Computed values

Ag₁₂InAu₃ in Fmm2
functional: HSE06
remark: doubtful: it includes the strain energy of another functional's geometry
Ag₃In–Ag₃Au mixing energy (Pmmn endmembers as reference): -1.151 meV per atom